DFT results

Q: What does rVV10 give for C20H17N3O3 [No. 1] (pressurized to 1.5 GPa)?
A: The distance from hydrogen to the furthest atom in its first coordination sphere is 1.101 Å and the (V − V0)/V0 is -8.116 %.

Q: What does HSE06+D3 give for C6H6Se4 [No. 4] (pressurized to 2 GPa)?
A: The distance from hydrogen to the furthest atom in its first coordination sphere is 1.097 Å and the (V − V0)/V0 is -14.61 %.

Task: estimate the r2SCAN+D3(BJ) result for C16H4F10N4 [No. 2] (pressurized to 1 GPa).
Answer: distance from hydrogen to the furthest atom in its first coordination sphere 1.084 Å and (V − V0)/V0 -5.653 %

Task: estimate the HSE06+D3 result for C6H3Cl3 [C2/c] (-0.8% biaxial strain in the (001) plane).
Answer: distance from hydrogen to the furthest atom in its first coordination sphere 1.082 Å and out-of-plane strain ε⊥ for the (001) orientation 0.742 %